rev-vdW-DF2 gives adsorbed I atom on TiN(100) with mixed N–Ti termination (remark: this method missed its lab check on binding energies) a ΔG_ads (harmonic approximation, 200 °C, 10 Pa) of -2.00 eV, a ΔG_ads (harmonic approximation, 300 °C, 10 Pa) of -1.80 eV and a ΔG_ads (harmonic approximation, 400 °C, 10 Pa) of -1.59 eV. ωB97M-V//ωB97X-D3(BJ) gives the gas-phase dissociation ZrCl3(OAc)⁻ → ZrCl2(OAc) + Cl⁻ (remark: not checked against measurements) a dissociation energy D_0 of 2.45 eV. HSE06 gives the C(Si)-Al(Si) associate in beta-N₄Si₃ (charge 0, spin 1/2, about C1 symmetry, nucleus: N with 2 Si at 1.72 Å, with the most spin) a ¹⁴N isotropic hyperfine coupling constant of 25.0 MHz, an axial part b of the ¹⁴N hyperfine interaction (A∥ = a_iso + 2b) of 36.2 MHz, a CQ(¹⁴N) of 4.90 MHz, an EFG asymmetry parameter η of 0.67, a ∫(ρ↑ − ρ↓) dV over the atom's Voronoi cell of 0.751 electrons and a s-orbital spin population in the atom's PAW sphere of 0.018 electrons. RPBE//rev-vdW-DF2 gives the PtCl₂(CO)₂(a) + SiI₃(a) → PtCl(CO)₂(a) + SiClI₃(a) step at the silicon-terminated (011) plane of PtSi (indexed with b < a < c) (remark: this method puts whole depositions too far uphill; a pose with a barely broken bond is lower; a bond is so stretched that an adsorbate may be little more than its pieces) a ΔE_rxn (species adsorbed separately) of -0.14 eV. scalar-relativistic MP2 gives the Nb + Ag system (two neutral atoms in free space) (lowest electronic state found, unrestricted calculation) (remark: unlike r2SCAN's) a net unpaired electron count at an internuclear distance of 0.45 Å of 4 and a net unpaired electron count at an internuclear distance of 0.5 Å of 4. r²SCAN+rVV10 gives Al(iBu)3 adsorbed on α-cristobalite SiO2(101) with 4.9 single silanols per nm² (associative (non-dissociative) adsorption at 0.61 nm⁻²) (remark: this method missed its lab check) a ΔE_ads (negative means binding) of -1.45 eV. rev-vdW-DF2 gives the reaction 2 Rh(acac)3(g) + 9 Al(N(CH3)2)3(g) + 15/2 H2(g) → Rh2Al9(s) + 6 CH3CHCH2(g) + 27 CH3NCH2(g) + 6 C2H4(g) + 12 H2O(g) (acac: acetylacetonate) (remark: this method missed its lab check, putting depositions too far uphill) an E_elec(products) − E_elec(reactants) of 31.30 eV, a Gibbs free energy of reaction at 200 °C and 1 bar partial pressure of each gas of 2.42 eV, a Gibbs free energy of reaction at 300 °C and 1 bar partial pressure of each gas of -3.17 eV and a Gibbs free energy of reaction at 400 °C and 1 bar partial pressure of each gas of -8.71 eV. ωB97M-V//ωB97X-D3(BJ) gives gaseous RuF3(OH) (name: trifluoro(hydroxo)ruthenium) (remark: not checked against measurements) a VDE of the anion of 4.29 eV. LAK on r²SCAN geometries gives an O atom (bonded to 3 Ga; 2.19 Å from the defect) at an O vacancy holding two H (charge +2; as one H on metal and a hydroxyl; the missing O was bonded to 2 In and 2 Ga; nearest metals Ga at 1.8 Å, In at 2.0 Å, Ga at 2.4 Å, In at 2.6 Å and In at 3.7 Å) in amorphous InGaZnO₄ quenched at 270 K/ps (remark: such values missed their lab check; a learned potential made the glass) a ¹⁷O quadrupole coupling C_Q (eQV_zz/h) of 5.44 MHz. HSE06 gives Rh₂Si₃Y₃ [No. 63] (crystal structure from r²SCAN, cell edges a, b, c in order of increasing length) a ballistic-limit conductance per cross-sectional area, current crossing the (001) plane of 0.151 ×10¹⁵ S/m², a ballistic-limit conductance per cross-sectional area, current crossing the (100) plane of 0.315 ×10¹⁵ S/m², a ballistic-limit conductance per cross-sectional area, current crossing the (010) plane of 0.204 ×10¹⁵ S/m², a ballistic-limit conductance per cross-sectional area, current crossing the (110) plane of 0.305 ×10¹⁵ S/m², a ballistic-limit conductance per cross-sectional area, current crossing the (101) plane of 0.309 ×10¹⁵ S/m² and a ballistic-limit conductance per cross-sectional area, current crossing the (011) plane of 0.196 ×10¹⁵ S/m². HSE06-D3(BJ)//r²SCAN+rVV10 predicts that the reaction O-H* + Ru(EtCp)2 → O-Ru(EtCp)* + EtCpH (Ru(EtCp)2 = bis(ethylcyclopentadienyl)ruthenium) at a full inhibitor layer of butanethiol (bound by BuSH + OH* → C4H9S* + H2O; 3.1 per nm²) on amorphous Ta2O5 with 4.7 OH per nm² (1.27 nm² cell) (remark: not checked against measurements; one patch of a glass that a learned potential made; the separated products may be too high; the slab has a lower form) has a reaction energy between isolated reactants and isolated products of 1.06 eV. LDA predicts that wurtzite AlN with 33.3% Lu on the cation sublattice ((0001) layer biaxially strained by 0%, one quasi-random Al₃₂Lu₁₆N₄₈ structure, one polar domain) (remark: the same calculation in r2SCAN+rVV10 missed its lab check) has an effective d33 of a film clamped by its substrate, along the film normal of 10.81 pm/V. rev-vdW-DF2 predicts that N₂H₄ adsorbed on Mo(110) already carrying 7.1 NH adsorbates per square nanometre (lateral cell area: 1.12 nm²) (remark: the layer has a lower arrangement that the search missed; the search may have missed a lower arrangement of the layer) has a closest N(ads)–Mo(surf) contact of 2.30 Å, an adsorbate N–H bond length of 1.03 Å and a N–N bond length in the adsorbate of 1.46 Å. ωB97M-V/SMD//B3LYP-D4 with no outer waters gives [ZrCl₃(OH)₂(H₂O)]− in water (singlet octahedral complex) a minimum zirconium–chlorine Wiberg bond index of 0.59, a largest Zr–Cl Wiberg bond order of 0.64, a min. Zr–O(hydroxo) Wiberg bond order (WBO) of 0.89, a max. WBI(Zr–OH) of 0.97 and a Wiberg index of the zirconium–water bond of 0.27. r²SCAN+rVV10 gives an O atom (in C2H4O2; bonded to H and C) of reacted acetic acid (inserted into a surface Si-Si bond) on NH₂/H-terminated Si(100)-(2×1) (one of each per dimer, all NH₂ on the same side of the dimer row) (areal coverage of 0.85 per square nanometer) (remark: other products may be lower) a bond length d(O-H) of 0.97 Å, a bond length d(O-C) of 1.41 Å and a height above the topmost non-hydrogen atom of the adsorbate-free surface of 0.0 Å. transition-state theory with Eckart tunneling on PW6B95-D3(BJ)//ωB97X-D3(BJ) predicts that the gas-phase ligand exchange IrCp(CO)2 + AlH3 → IrH(CO)2 + AlH2Cp (remark: not checked against measurements; in ωB97M-V at 300 °C it's limited by the products' separation, so only an upper bound; one step's saddle wasn't found in DFT) has a log10(k∞/cm³ molecule⁻¹ s⁻¹) at 100 °C of -21.8, a log10(k∞/cm³ molecule⁻¹ s⁻¹) at 200 °C of -18.7, a log10(k∞/cm³ molecule⁻¹ s⁻¹) at 300 °C of -17.1 and a log10(k∞/cm³ molecule⁻¹ s⁻¹) at 400 °C of -16.5.